DFT results

According to PBEsol, C_{N} (site 3 of 4) in ordered Sc₀.₆₂₅Al₀.₃₇₅N (R3̄m) (4.17% C substitution) (remark: doubtful) has a net spin moment of the cell of 0.103 μB and a largest spin moment on one atom of 0.033 μB.